Simulation summary

According to MS-B86bl, AlLi₇ (P1̄) (fixed Ag₇Al cell) has an electronic density of states near the Fermi level (within about 0.2 eV) of 0.349 states/eV per atom.

According to r2SCAN, Ni₂Sc₂Zn (Immm) has an electronic density of states near the Fermi level (within about 0.2 eV) of 0.599 states/eV per atom.

According to LDA, Fe₇Ni (Pmmm) has an electronic density of states near the Fermi level (within about 0.2 eV) of 0.922 states/eV per atom, an electron spin polarization in an energy window around E_F of -26.90 % and a highest spin magnetic moment among all atomic sites of 2.696 Bohr magnetons.

At the PBEsol level, PSeTi (Immm) shows an electronic density of states near the Fermi level (within about 0.2 eV) of 0.145 states/eV per atom.